Calculated properties

Q: What does r2SCAN give for La2W2O9 in P-1?
A: The density is 7.47 g/cm^3, the ΔE vs. competing phases is -24 meV per atom and the cohesive energy (E_coh) is 6.83 eV atom⁻¹.

Q: What does vdW-DF3-opt2 give for 2H-MoTe2 in P63/mmc?
A: The density is 7.72 g/cm^3 and the ΔE vs. competing phases is -79 meV per atom.
Measurements on MoTe2 (P63/mmc) find a density of 7.7 g/cm³.

Task: estimate the r2SCAN result for Ga2InZn in P42/mnm, no. 136.
Answer: density 6.18 g/cm^3, cohesive energy (E_coh) 2.23 eV atom⁻¹ and DOS(E_F) 0.267 per eV per atom

Q: What does r2SCAN give for ordered GaSn0.5Ge2.5 in P-42m, no. 111?
A: The density is 5.28 g/cm^3, the ΔE vs. competing phases is 89 meV per atom, the cohesive energy (E_coh) is 3.44 eV atom⁻¹ and the DOS(E_F) is 0.44 per eV per atom.

Q: What does r2SCAN give for Pd6ZrO8 in Fm-3m?
A: The density is 6.61 g/cm^3, the ΔE vs. competing phases is 44 meV per atom and the cohesive energy (E_coh) is 4.71 eV atom⁻¹.

Q: What does r2SCAN give for Ga2Ni in Cmcm, no. 63?
A: The density is 7.55 g/cm^3, the ΔE vs. competing phases is 128 meV per atom, the cohesive energy (E_coh) is 3.68 eV atom⁻¹ and the DOS(E_F) is 0.35 per eV per atom.

Task: estimate the r2SCAN result for Fe2GeN3 in Cmc21.
Answer: density 5.53 g/cm^3, ΔE vs. competing phases 51 meV per atom, cohesive energy (E_coh) 4.70 eV atom⁻¹ and DOS(E_F) 0.14 per eV per atom

Task: estimate the r2SCAN result for Al2GeTe in P-4m2, no. 115.
Answer: density 3.95 g/cm^3, ΔE vs. competing phases 7 meV per atom and cohesive energy (E_coh) 3.60 eV atom⁻¹

Q: What does r²SCAN+U give for ferric arsenate (FeAsO4) in I41md, no. 109?
A: The density is 5.47 g/cm^3.
Experiment gives FeAsO4 (monoclinic, P21/c) a density of 4.32 g/cm³ (single crystal, specific gravity).

Task: estimate the r²SCAN+rVV10 result for PtSiS in Pca21, no. 29.
Answer: density 8.72 g/cm^3, ΔE vs. competing phases -85 meV per atom and cohesive energy (E_coh) 5.51 eV atom⁻¹

Q: What does r2SCAN give for SnAu2Pa in I4/mmm, no. 139?
A: The density is 14.05 g/cm^3, the ΔE vs. competing phases is 16 meV per atom, the cohesive energy (E_coh) is 4.55 eV atom⁻¹ and the DOS(E_F) is 0.79 per eV per atom.

Task: estimate the r2SCAN result for NbHfC2 in R-3m, no. 166.
Answer: density 10.38 g/cm^3, ΔE vs. competing phases -6 meV per atom, cohesive energy (E_coh) 7.89 eV atom⁻¹ and DOS(E_F) 0.31 per eV per atom

Q: What does r2SCAN give for AgLaCaSe2S in Pnma, no. 62?
A: The density is 5.26 g/cm^3, the ΔE vs. competing phases is 64 meV per atom and the cohesive energy (E_coh) is 4.59 eV atom⁻¹.

Task: estimate the r2SCAN result for NaNb2O4F2 in P3221.
Answer: density 4.22 g/cm^3, cohesive energy (E_coh) 5.94 eV atom⁻¹ and DOS(E_F) 0.283 per eV per atom

Task: estimate the r2SCAN result for Y4ON3 in Pm-3m, no. 221.
Answer: density 5.97 g/cm^3, ΔE vs. competing phases 14 meV per atom, cohesive energy (E_coh) 6.51 eV atom⁻¹ and DOS(E_F) 0.15 per eV per atom

Task: estimate the r2SCAN result for Ni3Zn10O16 in C2/m, no. 12.
Answer: density 6.17 g/cm^3, ΔE vs. competing phases 65 meV per atom and cohesive energy (E_coh) 3.91 eV atom⁻¹

Task: estimate the r²SCAN+rVV10 result for potassium tritelluride (K2Te3) in Pnma, no. 62.
Answer: density 4.16 g/cm^3, ΔE vs. competing phases -29 meV per atom and cohesive energy (E_coh) 2.73 eV atom⁻¹

Task: estimate the r2SCAN result for Sn2Cu9Mg in P-4m2, no. 115.
Answer: density 8.35 g/cm^3, ΔE vs. competing phases 47 meV per atom, cohesive energy (E_coh) 3.62 eV atom⁻¹ and DOS(E_F) 0.35 per eV per atom

Task: estimate the r2SCAN result for zinc germanate (Zn2GeO4) in P4122, no. 91.
Answer: density 6.11 g/cm^3, ΔE vs. competing phases -29 meV per atom and cohesive energy (E_coh) 4.35 eV atom⁻¹
As measured, Zn2GeO4 (R-3) has a density of 4.823 g/cm³.

Q: What does r2SCAN give for Mo2SrO7 in C2/c, no. 15?
A: The density is 2.27 g/cm^3, the ΔE vs. competing phases is 90 meV per atom and the cohesive energy (E_coh) is 5.70 eV atom⁻¹.

Task: estimate the PBEsol result for ordered NbGa1.5Al2.5Si in P321, no. 150.
Answer: density 5.23 g/cm^3, ΔE vs. competing phases 73 meV per atom and DOS(E_F) 0.19 per eV per atom

Q: What does r2SCAN give for Ag4Al in I4/m?
A: The density is 9.08 g/cm^3, the ΔE vs. competing phases is 36 meV per atom, the cohesive energy (E_coh) is 3.04 eV atom⁻¹ and the DOS(E_F) is 0.27 per eV per atom.

Task: estimate the r2SCAN result for Th2CoB10 in Pbam.
Answer: density 7.98 g/cm^3, ΔE vs. competing phases -72 meV per atom, cohesive energy (E_coh) 6.66 eV atom⁻¹ and DOS(E_F) 0.20 per eV per atom

Q: What does r²SCAN+rVV10 give for HgSnSe3 in C222?
A: The density is 6.16 g/cm^3, the ΔE vs. competing phases is 50 meV per atom and the cohesive energy (E_coh) is 2.78 eV atom⁻¹.